Crystal	Case	Functional	Remark	Core-level Al 2p3/2 binding energy (from the Fermi level, calibrated to one measured line) [eV]	Core-level Al 2p3/2 binding-energy shift (relative to the substrate's own line) [eV]	Initial-state part of the Al 2p3/2 shift (relative to the substrate's own line) [eV]	Final-state (screening) part of the Al 2p3/2 shift (relative to the substrate's own line) [eV]
Al(111) (clean surface)	surface Al atom (bonded to 9 Al, and to Ru of the adsorbate; 0.1 Å above the adsorbate-free surface's top heavy atom) beside the adsorbed product of the step RuCp2 → Ru(C5H5)* + C5H5*, surface concentration Γ = 0.91 nm⁻²	r2SCAN ΔSCF on r2SCAN+rVV10 geometries	its lab check passed, but had no case like this; the product may have lower forms	72.73	0.08	0.03	0.05